[Boltzmann equation in r²SCAN] Ti2SnO6 [P-31m]: share of the lattice thermal conductivity that is tunnelling between modes at 300 K by the Boltzmann equation in r2SCAN = 7.47 %, ratio of the best direction's lattice thermal conductivity to the worst's at 300 K by the Boltzmann equation in r2SCAN = 1.06, lattice thermal conductivity in its worst direction at 300 K by the Boltzmann equation in r2SCAN = 7.92 W/(m K), mean width of the phonons, as a share of their frequency, at 300 K by the Boltzmann equation in r2SCAN = 5.26 %, mean lattice thermal conductivity in r2SCAN at 300 K = 8.2 W/(m K)
[r2SCAN] Ca2Pd4In3 [Cmce]: calculated band gap = 0.00 eV
[r2SCAN] Er6MnTe2 [P-62m], (21-30) surface: surface energy = 0.85 J/m2
[r2SCAN] LaNiSi2 [Cmcm]: density = 5.84 g/cm³, energy above competing phases = -25 meV/atom, states at Fermi level = 0.41 per eV per atom
[r2SCAN] Sc2OSe2 [C2/m]: shear modulus = 37 GPa, Young's modulus = 95 GPa
[AMSET without the carriers' screening of phonons (r²SCAN's bands fitted to HSE06's, with spin-orbit coupling)] Si2BP [I-42d]: mobility of electrons at 600 K by AMSET = 298 cm²/(V s), peak power factor with electrons at 600 K by AMSET = 45.0 μW/(cm K²), Seebeck coefficient with 10¹⁹ electrons per cm³ at 600 K by AMSET = -356 μV/K, peak figure of merit with electrons at 600 K for an assumed lattice = 1.38, mobility of electrons at 600 K by AMSET along the second-best axis = 400 cm²/(V s), rate at which polar phonons scatter electrons in the pure crystal at 600 K = 11.6 per ps
[the Bethe-Salpeter equation for an X-ray absorption spectrum (on r²SCAN's bands)] Mg3CdO4 [Pmn21] (remark: at one of O's 3 sites): cross-section at the first peak of the O K edge by the Bethe-Salpeter equation = 0.85 Mb
[r²SCAN+U] Na3Cu2FeO6 [C2/m]: energy above competing phases = 31 meV/atom